Calculated properties

formula, symmetry, system, functional, remark, axial ¹⁸³W hyperfine coupling b (A∥ = a + 2b) [MHz]
ordered Hf0.5Zr0.5O2, Pc, "nearest-neighbor La_Zr–W_Hf pair, polar orthorhombic phase, Hf and Zr in alternate (001) planes, charge -3, spin 1, about C1 symmetry, nucleus: W with 6 O at 2.07 to 2.29 Å and 1 Zr at 2.85 Å, part of the defect and with the most spin", r²SCAN on HSE06 geometries, "transition-metal guests' couplings missed their lab check; the orbital term is left out, and may be large; the isotropic part lacks core polarization; in a test radical the isotropic part was over 25% off the all-electron value", -3.19
monoclinic HfO2, P21/c, "Lu on Hf's site next to W on Hf's site, charge -1, spin 1, about C1 symmetry, nucleus: W with 7 O at 1.99 to 2.19 Å, part of the defect and with the most spin", r²SCAN on HSE06 geometries, "transition-metal guests' couplings missed their lab check; the orbital term is left out, and may be large; the isotropic part lacks core polarization; in a test radical the isotropic part was over 25% off the all-electron value", 8.75